According to LAK on r2SCAN geometries, an O atom (bonded to 2 In and 1 Zn; 2.88 Å from the defect) at an O vacancy holding one H (charge +1; as H on metal; the missing O was bonded to 3 In and 1 Zn; nearest metals In at 1.9 Å, In at 2.3 Å, In at 2.3 Å, Zn at 2.7 Å and In at 3.3 Å) in amorphous In-Zn-O with In:Zn = 2:1 (remark: such values missed their lab check; a learned potential made the glass) has a quadrupole coupling C_Q of ¹⁷O of 3.66 MHz.
According to LAK on r2SCAN geometries, an O atom (of a hydroxyl; neighbours Zn at 1.94 Å (which has 4 O), Zn at 2.03 Å (4 O), In at 2.49 Å (4 O); H at 0.979 Å; 0.98 Å from the defect) at interstitial H (charge -1; as a hydroxyl; nearest metals Zn at 2.3 Å, Zn at 2.4 Å, In at 3.0 Å, Ga at 3.0 Å and In at 3.0 Å) in a-InGaZnO₄ cooled at a rate of 270 × 10¹² K/s (remark: such values missed their lab check; a learned potential made the glass; metals trap two of the electrons, and in HSE06 such forms are almost never as stable as charge +1) has a quadrupole coupling C_Q of ¹⁷O of -5.72 MHz and a field-gradient asymmetry η of 0.35.
At the LAK on r2SCAN geometries level, an O atom (bonded to 1 In and 2 Ga; 2.70 Å from the defect) at interstitial H (charge -1; as H on metal; nearest metals In at 1.8 Å, Ga at 2.3 Å, Ga at 2.5 Å, In at 3.0 Å and In at 3.1 Å) in amorphous In-Ga-O with In:Ga = 1:2 (remark: such values missed their lab check; a learned potential made the glass; usually not the lowest form at this charge) shows a quadrupole coupling C_Q of ¹⁷O of 5.19 MHz.
At the HSE06 on r2SCAN geometries level, an O atom (bonded to 1 Ga and 3 Zn; 3.29 Å from the defect) at an O vacancy (charge 0; the missing O was bonded to 1 Ga and 3 Zn; nearest metals Zn at 1.4 Å, Ga at 1.7 Å, Zn at 2.5 Å, Zn at 2.7 Å and Zn at 2.8 Å) in amorphous Ga-Zn-O with Ga:Zn = 1:2 (remark: such values missed their lab check; a learned potential made the glass; the sign means little, as η is near 1) shows a quadrupole coupling C_Q of ¹⁷O of -2.49 MHz.
At the HSE06 on r2SCAN geometries level, an O atom (bonded to 2 In and 2 Ga at 1.91 to 2.33 Å) in amorphous In-Ga-O with In:Ga = 1:5 (quenched structure 5, no defects) (remark: such values missed their lab check; a learned potential made the glass) shows a quadrupole coupling C_Q of ¹⁷O of 2.76 MHz.
At the HSE06 on r2SCAN geometries level, an O atom (neighbours In at 2.14 Å (which has 6 O), In at 2.16 Å (5 O), In at 2.17 Å (6 O), In at 2.27 Å (5 O); 2.53 Å from the defect) at an O vacancy holding two H (charge 0; as two H on metals; the missing O was bonded to 1 In and 2 Ga; nearest metals Ga at 2.0 Å, Ga at 2.1 Å, In at 2.4 Å, In at 2.9 Å and Ga at 3.6 Å) in amorphous In-Ga oxide (In:Ga = 2:1) (remark: such values missed their lab check; a learned potential made the glass) shows a quadrupole coupling C_Q of ¹⁷O of 2.66 MHz and a field-gradient asymmetry η of 0.44.
According to r²SCAN, an O atom (bonded to 3 In and 1 Zn; 3.05 Å from the defect) at interstitial H (charge -1; as H on metal; nearest metals Zn at 1.7 Å, In at 1.8 Å, In at 2.6 Å, In at 3.3 Å and Ga at 3.7 Å) in amorphous In-Ga-Zn oxide (In:Ga:Zn = 3:2:1) (remark: such values missed their lab check; a learned potential made the glass; usually not the lowest form at this charge) has a quadrupole coupling C_Q of ¹⁷O of -1.05 MHz and a field-gradient asymmetry η of 0.84.
According to r²SCAN, an O atom (bonded to 3 In and 1 Zn; 2.95 Å from the defect) at an O vacancy with one H 2.0 Å away (charge -1; as H on metal; the missing O was bonded to 3 In and 1 Zn; the metals nearest to the vacant site are Zn at 1.5 Å, In at 2.0 Å, In at 2.3 Å, In at 2.8 Å and In at 3.0 Å) in amorphous In-Zn-O with In:Zn = 1:1 (remark: such values missed their lab check; a learned potential made the glass; it may ionize in a larger cell; metals trap two of the electrons, and in HSE06 such forms are almost never as stable as charge +1) has a quadrupole coupling C_Q of ¹⁷O of -1.03 MHz and a field-gradient asymmetry η of 0.17.
At the r²SCAN level, an O atom (bonded to 3 In and 1 Zn at 2.03 to 2.34 Å) in amorphous indium gallium zinc oxide with an atomic ratio of In:Ga:Zn = 5:1:6 (quenched structure 5, no defects) (remark: such values missed their lab check; a learned potential made the glass) shows a quadrupole coupling C_Q of ¹⁷O of -3.32 MHz and a field-gradient asymmetry η of 0.24.
According to HSE06 on r2SCAN geometries, an O atom (bonded to 2 Ga and 1 Zn; 3.23 Å from the defect) at an O vacancy with one H 2.2 Å away (charge -1; as H on metal; the missing O was bonded to 2 Ga and 1 Zn; the metals nearest to the vacant site are Ga at 1.2 Å, Zn at 1.9 Å, Ga at 2.4 Å, Ga at 2.7 Å and Zn at 3.1 Å) in amorphous Ga-Zn-O with Ga:Zn = 2:1 (remark: such values missed their lab check; a learned potential made the glass; metals trap two of the electrons) has a quadrupole coupling C_Q of ¹⁷O of 5.09 MHz.
At the LAK on r2SCAN geometries level, an O atom (bonded to 4 Zn; to 5 Zn without the defect; 2.51 Å from the defect) at an O vacancy with one H 2.9 Å away (charge -1; as H on metal; the missing O was bonded to 4 Zn; the metals nearest to the vacant site are Zn at 1.5 Å, Zn at 1.6 Å, Zn at 1.8 Å, Zn at 2.3 Å and Zn at 3.2 Å) in amorphous In-Zn oxide (In:Zn = 1:2) (remark: such values missed their lab check; a learned potential made the glass; it may ionize in a larger cell; metals trap two of the electrons, and in HSE06 such forms are almost never as stable as charge +1; the sign means little, as η is near 1) shows a quadrupole coupling C_Q of ¹⁷O of 2.55 MHz.
At the LAK on r2SCAN geometries level, an O atom (bonded to 2 In and 2 Ga; 3.27 Å from the defect) at an O vacancy (charge 0; the missing O was bonded to 2 In and 2 Ga; nearest metals Ga at 1.6 Å, In at 1.8 Å, In at 2.5 Å, Ga at 2.8 Å and Zn at 2.9 Å) in amorphous In-Ga-Zn oxide (In:Ga:Zn = 2:3:1) (remark: such values missed their lab check; a learned potential made the glass) shows a quadrupole coupling C_Q of ¹⁷O of 3.03 MHz.